DFT results

RuO₂ (#136)
functional: GGA-PBE
density: 6.93 g/cm³
energy above competing phases: -422 meV/atom
cohesive energy: 5.36 eV/atom
states at Fermi level: 0.59 per eV per atom
measured: density 6.97 g/cm³ (rutile), cohesive energy 5.02 eV per atom (heats of formation)

Ni₂TaLiSb₂ (#122)
functional: r²SCAN
electronic permittivity by r2SCAN: 18.34

NaGe₂N₃ (#36)
functional: r²SCAN
magnetic moment: 0.00 μB per atom

CuCsBrCl₂ (#140)
functional: r2SCAN+rVV10
shear modulus: 13 GPa
Young's modulus: 33 GPa